compound & space group & system & theory & result \\
\hline
Sb10Te3 & R-3m & +3% equibiaxial strain in (0001), other strain components zero & PET-OMat-S (machine-learned potential) & strain energy 14.87 meV per atom; mean in-plane stress σ_∥ (positive = tensile) 2.294 GPa \\
MgCd4ZnS6 & P3m1 & -2.4% equibiaxial strain in (10-10) & vdW-DF2 & hole conductivity effective mass (directional harmonic mean) 0.489 mₑ \\
wurtzite BN & - & +0.8% equibiaxial strain in (11-20) & PET-OMAD-S (machine-learned potential) & strain energy 2.189 meV per atom; mean in-plane stress σ_∥ (positive = tensile) 7.366 GPa \\
BaMo2As2 & I4/mmm & - & DFT-LDA & density of electronic states g(E) within roughly 0.2 eV on either side of the Fermi level 0.686 states/eV per atom \\